Simulation summary

Calculations on wurtzite Al0.75Sc0.25N with P on 4.17% of the anion sites (stress-free, one quasi-random Al36Sc12P2N46 cell, uniform polarization reversal through the layered hexagonal structure) with r2SCAN meta-GGA (remark: the same calculation in r2SCAN+rVV10 missed its lab check; real films switch at far lower fields) yield an Ec,int from the path's maximum slope, forward direction of 23.3 MV/cm and an ideal coercive field from the steepest point of the switching energy profile, backward of 20.6 MV/cm.
Calculations on polar orthorhombic (Pca21) HfO2 with La on 3.12% of the cation sites, Y on 3.12% of the cation sites and compensating vacancies on 1.56% of the O sites (stress-free, one quasi-random Hf30LaYO63 cell, uniform polarization reversal through the tetragonal structure) with DFT (PBEsol) (remark: the same calculation in r2SCAN+rVV10 missed its lab check; the tetragonal structure is distorted; real films switch at far lower fields) yield an Ec,int from the path's maximum slope, forward direction of 16.3 MV/cm and an ideal coercive field from the steepest point of the switching energy profile, backward of 12.6 MV/cm.
Calculations on polar orthorhombic (Pca21) HfO2 with La on 6.25% of the cation sites and Ta on 6.25% of the cation sites ((001) film at -2% biaxial strain, one quasi-random Hf28La2Ta2O64 cell, uniform polarization reversal through the tetragonal structure) with r2SCAN+rVV10 (remark: this method missed its lab check; real films switch at far lower fields) yield an Ec,int from the path's maximum slope, forward direction of 16.0 MV/cm and an ideal coercive field from the steepest point of the switching energy profile, backward of 15.9 MV/cm.
Calculations on polar orthorhombic (Pca21) HfO2 with Ca on 6.25% of the cation sites and Nb on 12.5% of the cation sites (stress-free, one quasi-random Hf26Nb4Ca2O64 cell, uniform polarization reversal through the tetragonal structure) with DFT (PBEsol) (remark: the same calculation in r2SCAN+rVV10 missed its lab check; the tetragonal structure is distorted; real films switch at far lower fields) yield an Ec,int from the path's maximum slope, forward direction of 14.7 MV/cm and an ideal coercive field from the steepest point of the switching energy profile, backward of 11.6 MV/cm.
Calculations on wurtzite AlN alloyed with Zn and Hf at 16.7% and 16.7% of the cation sites, respectively ((0001) film at -2% biaxial strain, one quasi-random Al32Zn8Hf8N48 cell, uniform polarization reversal through the layered hexagonal structure) with r2SCAN meta-GGA (remark: the same calculation in r2SCAN+rVV10 missed its lab check; real films switch at far lower fields) yield an Ec,int from the path's maximum slope, forward direction of 37.2 MV/cm and an ideal coercive field from the steepest point of the switching energy profile, backward of 37.5 MV/cm.
Calculations on wurtzite GaN alloyed with Li and Si at 12.5% and 25% of the cation sites, respectively (stress-free, one quasi-random Ga30Si12Li6N48 cell, uniform polarization reversal through the layered hexagonal structure) with r2SCAN meta-GGA (remark: the same calculation in r2SCAN+rVV10 missed its lab check; real films switch at far lower fields) yield an Ec,int from the path's maximum slope, forward direction of 45.7 MV/cm and an ideal coercive field from the steepest point of the switching energy profile, backward of 52.6 MV/cm.
Calculations on polar orthorhombic (Pca21) Hf0.5Zr0.5O2 with La on 6.25% of the cation sites and Ta on 6.25% of the cation sites ((001) film at +2% biaxial strain, one quasi-random Hf14Zr14La2Ta2O64 cell, uniform polarization reversal with the polar and spacer layers swapping roles) with DFT (PBEsol) (remark: the same calculation in r2SCAN+rVV10 missed its lab check; real films switch at far lower fields) yield an Ec,int from the path's maximum slope, forward direction of 20.3 MV/cm and an ideal coercive field from the steepest point of the switching energy profile, backward of 24.7 MV/cm.
With DFT (PBEsol), we obtain for polar orthorhombic (Pca21) Hf0.25Zr0.75O2 with Y on 12.5% of the cation sites and compensating vacancies on 3.12% of the O sites (stress-free, one quasi-random Zr21Hf7Y4O62 cell, uniform polarization reversal with the polar and spacer layers swapping roles) (remark: the same calculation in r2SCAN+rVV10 missed its lab check; a more distorted form of the stress-free polar phase is lower; real films switch at far lower fields) an Ec,int from the path's maximum slope, forward direction of 6.5 MV/cm and an ideal coercive field from the steepest point of the switching energy profile, backward of 3.7 MV/cm.
With r2SCAN meta-GGA, we obtain for wurtzite AlN alloyed with Be and Ti at 4.17% and 4.17% of the cation sites, respectively (stress-free, one quasi-random Al44Be2Ti2N48 cell, uniform polarization reversal through the layered hexagonal structure) (remark: the same calculation in r2SCAN+rVV10 missed its lab check; real films switch at far lower fields) an Ec,int from the path's maximum slope, forward direction of 28.2 MV/cm and an ideal coercive field from the steepest point of the switching energy profile, backward of 28.0 MV/cm.
Calculations on Pca2₁ ZrO2 with 6.25% Lu on cation sites, compensated by vacancies on 1.56% of O sites ((111) film at +2% biaxial strain, one quasi-random Zr30Lu2O63 cell, uniform polarization reversal with the polar and spacer layers swapping roles) with DFT (PBEsol) (remark: the same calculation in r2SCAN+rVV10 missed its lab check; real films switch at far lower fields) yield an Ec,int from the path's maximum slope, forward direction of 5.1 MV/cm and an ideal coercive field from the steepest point of the switching energy profile, backward of 3.8 MV/cm.
With DFT (PBEsol), we obtain for wurtzite Al0.67Sc0.33N with Si on 4.17% of the cation sites and C on 4.17% of the anion sites (stress-free, one quasi-random Al30Sc16Si2C2N46 cell, uniform polarization reversal through the layered hexagonal structure) (remark: the same calculation in r2SCAN+rVV10 missed its lab check; real films switch at far lower fields) an Ec,int from the path's maximum slope, forward direction of 10.9 MV/cm and an ideal coercive field from the steepest point of the switching energy profile, backward of 9.5 MV/cm.
Calculations on Pca2₁ Hf0.5Zr0.5O2 with 6.25% Mg on cation sites, compensated by vacancies on 3.12% of O sites ((001) film at 0% biaxial strain, one quasi-random Hf15Zr15Mg2O62 cell, uniform polarization reversal with oxygen crossing the cation planes, through Pbcm) with DFT (PBEsol) (remark: the same calculation in r2SCAN+rVV10 missed its lab check; real films switch at far lower fields) yield an Ec,int from the path's maximum slope, forward direction of 20.7 MV/cm and an ideal coercive field from the steepest point of the switching energy profile, backward of 14.8 MV/cm.
With DFT (PBEsol), we obtain for wurtzite GaN alloyed with Zn and Sn at 8.33% and 8.33% of the cation sites, respectively (stress-free, one quasi-random Ga40Zn4Sn4N48 cell, uniform polarization reversal through the layered hexagonal structure) (remark: the same calculation in r2SCAN+rVV10 missed its lab check; real films switch at far lower fields) an Ec,int from the path's maximum slope, forward direction of 33.4 MV/cm and an ideal coercive field from the steepest point of the switching energy profile, backward of 33.0 MV/cm.
Calculations on wurtzite AlN alloyed with Ca and Hf at 16.7% and 16.7% of the cation sites, respectively ((0001) film at -1% biaxial strain, one quasi-random Al32Ca8Hf8N48 cell, uniform polarization reversal through the layered hexagonal structure) with r2SCAN meta-GGA (remark: the same calculation in r2SCAN+rVV10 missed its lab check; real films switch at far lower fields) yield an Ec,int from the path's maximum slope, forward direction of 32.0 MV/cm and an ideal coercive field from the steepest point of the switching energy profile, backward of 32.1 MV/cm.
With DFT-LDA, we obtain for polar orthorhombic (Pca21) Hf0.5Zr0.5O2 with Al on 6.25% of the cation sites, Ti on 3.12% of the cation sites and compensating vacancies on 1.56% of the O sites (stress-free, one quasi-random Zr15Hf14Al2TiO63 cell, uniform polarization reversal with the polar and spacer layers swapping roles) (remark: the same calculation in r2SCAN+rVV10 missed its lab check; real films switch at far lower fields) an Ec,int from the path's maximum slope, forward direction of 7.4 MV/cm and an ideal coercive field from the steepest point of the switching energy profile, backward of 5.9 MV/cm.
With DFT-LDA, we obtain for O-deficient orthorhombic Pca2_1 Hf0.5Zr0.5O2 with uncompensated vacancies on 3.12% of the O sites ((001) film at -2% biaxial strain, one quasi-random Hf16Zr16O62 cell, uniform polarization reversal through the tetragonal structure) (remark: the same calculation in r2SCAN+rVV10 missed its lab check; real films switch at far lower fields) an Ec,int from the path's maximum slope, forward direction of 14.9 MV/cm and an ideal coercive field from the steepest point of the switching energy profile, backward of 14.4 MV/cm.
With r2SCAN meta-GGA, we obtain for wurtzite AlN alloyed with Mg and Si at 8.33% and 8.33% of the cation sites, respectively ((0001) film at 0% biaxial strain, one quasi-random Al40Mg4Si4N48 cell, uniform polarization reversal through the layered hexagonal structure) (remark: the same calculation in r2SCAN+rVV10 missed its lab check; real films switch at far lower fields) an Ec,int from the path's maximum slope, forward direction of 39.0 MV/cm and an ideal coercive field from the steepest point of the switching energy profile, backward of 39.3 MV/cm.
With DFT-LDA, we obtain for polar orthorhombic (Pca21) Hf0.5Zr0.5O2 with Ti on 12.5% of the cation sites ((001) film at 0% biaxial strain, one quasi-random Hf14Zr14Ti4O64 cell, uniform polarization reversal through the tetragonal structure) (remark: the same calculation in r2SCAN+rVV10 missed its lab check; the tetragonal structure is distorted; real films switch at far lower fields) an Ec,int from the path's maximum slope, forward direction of 11.6 MV/cm and an ideal coercive field from the steepest point of the switching energy profile, backward of 14.1 MV/cm.
With DFT (PBEsol), we obtain for Pca2₁ HfO2 with 6.25% Gd on cation sites, compensated by vacancies on 1.56% of O sites ((111) film at +1% biaxial strain, one quasi-random Hf30Gd2O63 cell, uniform polarization reversal with oxygen crossing the cation planes, through Pbcm) (remark: the same calculation in r2SCAN+rVV10 missed its lab check; real films switch at far lower fields) an Ec,int from the path's maximum slope, forward direction of 19.5 MV/cm and an ideal coercive field from the steepest point of the switching energy profile, backward of 18.9 MV/cm.
With DFT-LDA, we obtain for wurtzite-type ZnO substituted with lithium on 4.17% of the cation sites and compensating oxygen vacancies on 2.08% of the oxygen sites (stress-free, one quasi-random Zn46Li2O47 cell, uniform polarization reversal through the layered hexagonal structure) (remark: the same calculation in r2SCAN+rVV10 missed its lab check; real films switch at far lower fields) an Ec,int from the path's maximum slope, forward direction of 18.8 MV/cm and an ideal coercive field from the steepest point of the switching energy profile, backward of 18.2 MV/cm.
With DFT-LDA, we obtain for polar orthorhombic (Pca21) ZrO2 with Al on 6.25% of the cation sites and W on 3.12% of the cation sites (stress-free, one quasi-random Zr29Al2WO64 cell, uniform polarization reversal through the tetragonal structure) (remark: the same calculation in r2SCAN+rVV10 missed its lab check; the tetragonal structure is distorted; real films switch at far lower fields) an Ec,int from the path's maximum slope, forward direction of 7.4 MV/cm and an ideal coercive field from the steepest point of the switching energy profile, backward of 7.5 MV/cm.
With DFT-LDA, we obtain for polar orthorhombic (Pca21) ZrO2 with La on 6.25% of the cation sites and compensating vacancies on 1.56% of the O sites ((111) film at +2% biaxial strain, one quasi-random Zr30La2O63 cell, uniform polarization reversal through the tetragonal structure) (remark: the same calculation in r2SCAN+rVV10 missed its lab check; the tetragonal structure is distorted; real films switch at far lower fields) an Ec,int from the path's maximum slope, forward direction of 12.3 MV/cm and an ideal coercive field from the steepest point of the switching energy profile, backward of 5.3 MV/cm.
With r2SCAN+rVV10, we obtain for polar orthorhombic (Pca21) ZrO2 with Sc on 12.5% of the cation sites and Mo on 6.25% of the cation sites (stress-free, one quasi-random Zr26Sc4Mo2O64 cell, uniform polarization reversal with oxygen crossing the cation planes, through Pbcm) (remark: this method missed its lab check; real films switch at far lower fields) an Ec,int from the path's maximum slope, forward direction of 14.7 MV/cm and an ideal coercive field from the steepest point of the switching energy profile, backward of 14.7 MV/cm.
Calculations on wurtzite GaN alloyed with Mg and Si at 8.33% and 8.33% of the cation sites, respectively ((0001) film at +2% biaxial strain, one quasi-random Ga40Mg4Si4N48 cell, uniform polarization reversal through the layered hexagonal structure) with r2SCAN meta-GGA (remark: the same calculation in r2SCAN+rVV10 missed its lab check; real films switch at far lower fields) yield an Ec,int from the path's maximum slope, forward direction of 36.5 MV/cm and an ideal coercive field from the steepest point of the switching energy profile, backward of 35.5 MV/cm.